First-principles data

a-InGaZnO$_4$, O atom (bonded to 2 Ga and 1 Zn; 3.86 Å from the defect) at interstitial H (charge +1; as a hydroxyl; nearest metals Zn at 2.4 Å, Zn at 2.5 Å, Zn at 2.5 Å, In at 2.7 Å and Ga at 2.9 Å) by r2SCAN (remark: not checked against measurements; a learned potential made the glass; without the cell's charged background, about 0.2 eV higher per unit of positive charge; with the core hole its sign may differ) → initial-state ΔBE(O 1s) vs. the O mean in the defect-free film 0.11 eV, initial-state contribution to the O 1s binding energy shift, referenced to the same atom with no defect present 0.07 eV